r2SCAN+rVV10 predicts that orthorhombic ditungsten carbide (010) on rhombohedral boron subphosphide (10-11) has a closest atomic contact across the interface of 1.64 Å and a potential step due to the interface dipole of -1.03 eV.